{"formula": "adsorbate-free Mo(110) surface", "case": "ordered monolayer of the phosphonic acid C6H7O3P (R-PO(OH)2 → RPO3* + H2, R = phenyl), 3.58 molecules/nm², 1 per cell", "xc": "rev-vdW-DF2", "remark": "not checked against measurements", "reaction energy per molecule (from the uncoated surface and the gas, negative if favourable) [eV]": -3.65, "reaction energy per area (from the uncoated surface and the gas, negative if favourable) [eV/nm²]": -13.0, "work function of the uncoated surface [eV]": 4.84}
{"formula": "pristine (0001) face of the α polymorph of Al2O3", "case": "ordered monolayer of the amine C6H7N (R-NH2 → RNH2*, R = phenyl), 5.11 molecules/nm², 2 per cell", "xc": "optB88-vdW on rev-vdW-DF2 geometries", "remark": "not checked against measurements", "reaction energy per molecule (from the uncoated surface and the gas, negative if favourable) [eV]": -1.65}
{"formula": "pristine (-111) facet of monoclinic-phase HfO2", "case": "ordered monolayer of the phosphonic acid C2H7O3P (R-PO(OH)2 → RPO3H* + H*, R = ethyl, H* on a surface anion), 2.29 molecules/nm², 1 per cell", "xc": "rev-vdW-DF2", "remark": "not checked against measurements; protons moved, so the layer isn't quite the equation's product", "reaction energy per molecule (from the uncoated surface and the gas, negative if favourable) [eV]": -3.75, "reaction energy per area (from the uncoated surface and the gas, negative if favourable) [eV/nm²]": -8.6}
{"formula": "(101) surface of α-cristobalite SiO2 with a single-silanol density of 4.9 nm⁻²", "case": "ordered monolayer of the silanetriol C11H24O3Si (O-H* + R-Si(OH)3 → O-Si(OH)2R* + H2O, R = undec-10-enyl), 4.9 molecules/nm², 2 per cell", "xc": "r2SCAN+rVV10 on rev-vdW-DF2 geometries", "remark": "not checked against measurements; the silanes aren't cross-linked", "reaction energy per molecule (from the uncoated surface and the gas, negative if favourable) [eV]": -1.49}
{"formula": "adsorbate-free W(110) surface", "case": "ordered monolayer of the amine C10H6F17N (R-NH2 → RNH2*, R = 1H,1H,2H,2H-perfluorodecyl), 3.54 molecules/nm², 1 per cell", "xc": "optB88-vdW on rev-vdW-DF2 geometries", "remark": "not checked against measurements", "reaction energy per molecule (from the uncoated surface and the gas, negative if favourable) [eV]": -2.33}
{"formula": "adsorbate-free Cu(111) surface", "case": "ordered monolayer of the thiol C4H10S (R-SH → RS* + ½ H2, R = butyl), 4.55 molecules/nm², 1 per cell", "xc": "BEEF-vdW on rev-vdW-DF2 geometries", "remark": "not checked against measurements; without the metal adatoms that real thiolates bind", "reaction energy per molecule (from the uncoated surface and the gas, negative if favourable) [eV]": -0.93}
{"formula": "pristine (001) facet of monoclinic-phase WO3", "case": "ordered monolayer of the carboxylic acid C3H6O2 (R-COOH → RCOO* + H*, R = ethyl, H* on a surface anion), 3.69 molecules/nm², 2 per cell", "xc": "optB88-vdW on rev-vdW-DF2 geometries", "remark": "not checked against measurements; protons moved, so the layer isn't quite the equation's product", "reaction energy per molecule (from the uncoated surface and the gas, negative if favourable) [eV]": -1.57}
{"formula": "adsorbate-free Co(0001) surface", "case": "ordered monolayer of the thiol C11H24S (R-SH → RS* + ½ H2, R = undecyl), 3.81 molecules/nm², 1 per cell", "xc": "rev-vdW-DF2", "remark": "not checked against measurements", "reaction energy per molecule (from the uncoated surface and the gas, negative if favourable) [eV]": -2.56, "reaction energy per area (from the uncoated surface and the gas, negative if favourable) [eV/nm²]": -9.8, "work function of the uncoated surface [eV]": 5.22}